Simulation summary

CdZn7S6Te2 (space group P3m1), Te-site I (I_Te) (site 1 of 2), with 25% iodine
functional: DFT (r2SCAN)
lattice constant a: 3.968 Å
lattice constant c: 26.64 Å
mean distance from the doped site to its 4 nearest neighbours: 2.903 Å
change in volume per atom: 1.243 %

Ta4V3 (space group P6/mmm), neutral Ta antisite on the vanadium site (Ta_V), in the vanadium-rich limit, using a cell of 28 atoms
functional: DFT-PBEsol
formation energy: 0.43 eV

Li2RaSnSe4 (space group I-42m)
functional: hybrid DFT (HSE06)
theoretical band gap: 2.75 eV

LiBaBO3 (space group P2_1/c), Li-site Pb (Pb_Li), 1/4 substitution
functional: hybrid DFT (HSE06)
lattice constant a: 7.619 Å
lattice constant b: 7.086 Å
lattice constant c: 8.227 Å
change in volume per atom: 16.00 %

Ba2AuCu(010) surface (space group Amm2), thickness t = 6.8 Å
functional: hybrid DFT (HSE06)
remark: doubtful: it includes the strain energy of another functional's geometry
surface energy: 0.53 J/m2

YAgSSe(100) surface (space group P2_1), thickness t = 12.5 Å
functional: hybrid DFT (HSE06)
theoretical band gap: 2.47 eV

NbV5C4 (space group P4/m)
functional: DFT-PBEsol
formation energy: -0.34 eV/atom

TiIrO4, film with its surfaces parallel to the (110) planes, approximately 9 Å in thickness, {100}-oriented with respect to the parent tetragonal axes
functional: hybrid DFT (HSE06)
remark: doubtful
electron affinity: 6.98 eV

Ba2CaB2S6 (space group C2/m), P substituting for S (site 1 of 2), 1 in 18
functional: optB88-vdW
net spin moment of the cell: 1 μB
largest spin moment on one atom: 0.315 μB

La6CO5(010) surface (space group C2/m), thickness t = 10.9 Å
functional: DFT-PBEsol
surface energy: 1.16 J/m2

Ca2CdSb2 (space group Pnma)
functional: DFT (r2SCAN)
formation energy: -0.96 eV/atom

CdHgZn2Se4 (space group Pm), neutral Se vacancy defect (Vac_Se) (next to 2 Cd, 1 Hg and 1 Zn), 32 atoms per supercell, pure elements as reference
functional: OFR2
remark: doubtful: it includes the strain energy of another functional's geometry
formation energy: 1.61 eV

IrAsTe (space group Pca2_1)
functional: DFT (LDA)
remark: doubtful: it includes the strain energy of another functional's geometry
formation energy: -0.47 eV/atom

Cu8Ge(100) surface (space group I4/mmm), thickness t = 7.6 Å
functional: DFT (r2SCAN)
theoretical band gap: 0.00 eV

LaY2Ga6 (space group P-31m), Ga-site Sn (Sn_Ga), 1/18 substitution
functional: r²SCAN+SOC
remark: doubtful: it includes the strain energy of another functional's geometry
substitution energy: 0.36 eV

Sr2IrGa2 (space group C2/m)
functional: PET-OMat-S (machine-learned potential)
formation energy: -0.48 eV/atom

TaRh(100) surface (space group Pmma), thickness t = 13.6 Å
functional: r²SCAN+rVV10
remark: doubtful: it includes the strain energy of another functional's geometry
surface energy: 2.64 J/m2

La2Au3AgSi4 (space group P-4m2)
functional: DFT (r2SCAN)
lattice constant a: 4.391 Å
lattice constant c: 10.27 Å

zinc-blende BeO(110) surface, thickness t = 8.1 Å
functional: HISS
remark: doubtful: it includes the strain energy of another functional's geometry
surface energy: 1.62 J/m2

HfZrCS (space group P6_3mc), S-site I (I_S), 1/8 substitution
functional: DFT (r2SCAN)
remark: doubtful
density of states within about 0.4 eV of the Fermi level: 0.254 states/eV per atom

Al4NPAs2 (space group I-42m)
functional: DFT-PBEsol
remark: doubtful
static dielectric constant: 12.7

MnPdNiGa(100) surface (space group I-4m2), thickness t = 9.5 Å
functional: HISS
remark: doubtful: it includes the strain energy of another functional's geometry
surface energy: 1.48 J/m2

CaLa2SnN (space group P2/m), N-site P (P_N), 1/6 substitution
functional: DFT (r2SCAN)
density of states within about 0.4 eV of the Fermi level: 0.488 states/eV per atom

In2Ga2P3As (space group Cm)
functional: hybrid DFT (HSE06)
shortest distance between two atoms: 2.370 Å

RhCo3N (space group Pm-3m), N-site O (O_N), 1/8 substitution
functional: HISS
net spin moment of the cell: 55.19 μB
largest spin moment on one atom: 2.144 μB

FePt2(001) surface (space group I4_1/amd), thickness t = 23.0 Å
functional: hybrid DFT (HSE06)
theoretical band gap: 0.00 eV

Ga6Se5S, ultrathin sheet
functional: EV93
remark: doubtful
electron affinity: 3.18 eV

Sn5HgSe6 (space group C2/m)
functional: DFT-PBEsol
shortest distance between two atoms: 2.937 Å

Cd5ZnS5Se (space group R3), S-site Br (Br_S) (site 3 of 3), 1/10 substitution
functional: DFT (LDA)
remark: doubtful: it includes the strain energy of another functional's geometry
substitution energy: 0.98 eV

Sc2Cr2CSi2 (space group C2/m), (010) surface, 8.6 Å film
functional: HISS
theoretical band gap: 0.00 eV

Sc6AlN7 (space group R-3m), Ge substituting for N (site 1 of 4), 14.3% Ge
functional: DFT (r2SCAN)
theoretical gap between filled and empty levels: 0.000 eV

PdNiF6 (space group R-3)
functional: DD-RSH-CAM
theoretical widest gap near the Fermi level: 4.477 eV
theoretical gap between filled and empty levels: 4.477 eV
largest spin moment on one atom: 1.855 μB